| Compound | Symmetry | System | Method | Remark | Surface energy [J/m²] |
|---|---|---|---|---|---|
| Tm6Ni2Hg | Immm | (110) surface, no spin | r²SCAN | - | 1.1 |
| Ca3Rh4Ge13 | Pm-3n, No. 223 | (2 1 0) slab | r²SCAN | perhaps lowered by a distortion | 0.9 |
| SrBiO3 | P21/c | (101) surface | r²SCAN | - | 0.7 |
| zinc-blende CuI | - | (2 1 1) slab | r²SCAN | - | 0.2 |
| SrN2 | I4/mmm | (310) surface | r²SCAN | - | 0.7 |
| KLiBeF4 | P63, No. 173 | (11-20) slab | r²SCAN | - | 0.5 |
| AgBO2 | Cc, No. 9 | (0 1 0) slab | r²SCAN | - | 0.6 |
| NaSr2AlP3 | C2/m, No. 12 | (2 1 0) slab | r²SCAN | - | 0.7 |
| kagome Fe3Sn2 | - | (01-12) slab | r²SCAN+rVV10 | perhaps lowered by a distortion | 1.4 |
| AgInI4 | I-4, No. 82 | (1 1 4) slab | r²SCAN+rVV10 | perhaps lowered by a distortion | 0.2 |
| C20H4B2F10 | P-1 | (001) surface | r²SCAN+rVV10 | - | 0.1 |
| V8MoCr2 | C2/m | (101) surface | r²SCAN | - | 2.7 |